Calculated properties

- K<sub>3</sub>NbSeTe<sub>3</sub> [R3m]: PBEsol+DMFT max. long-lived d moment (PM state) 0.000 Bohr magnetons, largest equal-time local magnetic moment of any d shell 1.695 Bohr magnetons
- Co<sub>5</sub>PtCu<sub>6</sub> [P-62m]: PBEsol+DMFT max. long-lived d moment (PM state) 1.012 Bohr magnetons, largest equal-time local magnetic moment of any d shell 1.647 Bohr magnetons, quasiparticle mass renormalisation 2.703
- MnNi<sub>3</sub> [R-3m]: PBEsol+DMFT max. long-lived d moment (PM state) 3.442 Bohr magnetons, largest equal-time local magnetic moment of any d shell 3.622 Bohr magnetons
- Ti4S3O3 [C2]: PBEsol+DMFT max. long-lived d moment (PM state) 0.301 Bohr magnetons, largest equal-time local magnetic moment of any d shell 1.448 Bohr magnetons, quasiparticle mass renormalisation 1.420
- YRuGeSi<sub>2</sub> [Fmm2]: PBEsol+DMFT max. long-lived d moment (PM state) 0.000 Bohr magnetons, largest equal-time local magnetic moment of any d shell 1.386 Bohr magnetons, quasiparticle mass renormalisation 1.036
- LaNiBi [F-43m], +3.6% shear strain between [001] and [110]: PBEsol+DMFT max. long-lived d moment (PM state) 0.022 Bohr magnetons, largest equal-time local magnetic moment of any d shell 0.956 Bohr magnetons
- NbGe2 [I4/mmm]: PBEsol+DMFT max. long-lived d moment (PM state) 0.063 Bohr magnetons, largest equal-time local magnetic moment of any d shell 1.732 Bohr magnetons, quasiparticle mass renormalisation 1.076
- layered LiNbO<sub>2</sub>, under biaxial strain of -1% in the (10-10) plane: PBEsol+DMFT max. long-lived d moment (PM state) 0.080 Bohr magnetons, largest equal-time local magnetic moment of any d shell 1.511 Bohr magnetons
- MnGaGe [P4/nmm], +1.5% shear deformation between [110] and [001]: PBEsol+DMFT max. long-lived d moment (PM state) 2.422 Bohr magnetons, largest equal-time local magnetic moment of any d shell 2.905 Bohr magnetons
- VSb<sub>2</sub> [I4/mcm], under biaxial strain of -3% in the (110) plane: PBEsol+DMFT max. long-lived d moment (PM state) 0.376 Bohr magnetons, largest equal-time local magnetic moment of any d shell 1.900 Bohr magnetons, quasiparticle mass renormalisation 1.318
- RhB<sub>2</sub> [Pmmn]: PBEsol+DMFT max. long-lived d moment (PM state) 0.049 Bohr magnetons, largest equal-time local magnetic moment of any d shell 1.288 Bohr magnetons, quasiparticle mass renormalisation 1.051
- HfPdGeSi [Pmn21]: PBEsol+DMFT max. long-lived d moment (PM state) 0.015 Bohr magnetons, largest equal-time local magnetic moment of any d shell 0.801 Bohr magnetons, quasiparticle mass renormalisation 1.007
- Rh3MgIn2 [P-3m1]: PBEsol+DMFT max. long-lived d moment (PM state) 0.045 Bohr magnetons, largest equal-time local magnetic moment of any d shell 1.110 Bohr magnetons, quasiparticle mass renormalisation 1.129
- NaLiNb<sub>2</sub>S<sub>4</sub> [P-3m1]: PBEsol+DMFT max. long-lived d moment (PM state) 0.042 Bohr magnetons, largest equal-time local magnetic moment of any d shell 1.654 Bohr magnetons
- LiScNiPb [F-43m]: PBEsol+DMFT max. long-lived d moment (PM state) 0.008 Bohr magnetons, largest equal-time local magnetic moment of any d shell 0.966 Bohr magnetons
- RuPt [P4/mmm], +5.4% shear deformation between [100] and [001]: PBEsol+DMFT max. long-lived d moment (PM state) 0.249 Bohr magnetons, largest equal-time local magnetic moment of any d shell 1.619 Bohr magnetons, quasiparticle mass renormalisation 1.204
- VAs4 [C2/c]: PBEsol+DMFT max. long-lived d moment (PM state) 0.690 Bohr magnetons, largest equal-time local magnetic moment of any d shell 2.026 Bohr magnetons, quasiparticle mass renormalisation 1.674
- ZrCoAs [F-43m]: PBEsol+DMFT max. long-lived d moment (PM state) 0.045 Bohr magnetons, largest equal-time local magnetic moment of any d shell 1.352 Bohr magnetons
- TiVS<sub>4</sub> [P2/m]: PBEsol+DMFT max. long-lived d moment (PM state) 0.685 Bohr magnetons, largest equal-time local magnetic moment of any d shell 1.870 Bohr magnetons, quasiparticle mass renormalisation 1.503
- 3R-NbS2 [R3m]: PBEsol+DMFT max. long-lived d moment (PM state) 0.249 Bohr magnetons, largest equal-time local magnetic moment of any d shell 1.690 Bohr magnetons, quasiparticle mass renormalisation 1.178
- Cu<sub>2</sub>CrInO<sub>4</sub> [C2/m]: PBEsol+DMFT (remark: not the ground state) max. long-lived d moment (PM state) 2.961 Bohr magnetons, largest equal-time local magnetic moment of any d shell 3.092 Bohr magnetons
- Mo<sub>2</sub>Al<sub>3</sub> [C2/m]: PBEsol+DMFT max. long-lived d moment (PM state) 0.153 Bohr magnetons, largest equal-time local magnetic moment of any d shell 1.748 Bohr magnetons, quasiparticle mass renormalisation 1.129
- HfTi<sub>2</sub>Al<sub>4</sub> [I4/mmm]: PBEsol+DMFT max. long-lived d moment (PM state) 0.239 Bohr magnetons, largest equal-time local magnetic moment of any d shell 1.664 Bohr magnetons, quasiparticle mass renormalisation 1.173
- CoPdNi<sub>4</sub> [Cmmm], biaxially strained by +2.25% in the (001) plane, cell otherwise fixed: PBEsol+DMFT max. long-lived d moment (PM state) 1.750 Bohr magnetons, largest equal-time local magnetic moment of any d shell 1.931 Bohr magnetons